crystal & symmetry & theory & mean atomic volume [Å³/atom] \\
\hline
NiRh4 & Immm, orthorhombic & PBEsol & 13.0 \\
NiPdCo2 & P-6m2, hexagonal & SevenNet-0 (machine-learned potential) & 12.4 \\
Mo5Al2 & R-3m, rhombohedral & r2SCAN & 15.4 \\
Ni4Pt2Co & P-1, triclinic & MACE-MPA-0 (machine-learned potential) & 12.5 \\
Al4Co8NbTa3 & Pm-3m, cubic & MACE-MPA-0 (machine-learned potential) & 12.9 \\
NiLaO6I & P312, trigonal & HSE06 & 13.4 \\
GeSi5 & P2/c, monoclinic & LDA & 20.0 \\
Na3Fr2I5 & C2/m, monoclinic & r2SCAN & 45.0 \\
Bi2In2Te3S3 & Pm & rev-vdW-DF2 & 28.9 \\
Li3Cs2I5 & C2/m, monoclinic & r2SCAN & 39.5 \\
GaHg2AgSeS3 & Cm, monoclinic & PET-OMat-S (machine-learned potential) & 25.4 \\
Al4GaP2As3 & I-4m2, tetragonal & PET-MAD-S 1.6 (machine-learned potential) & 21.9 \\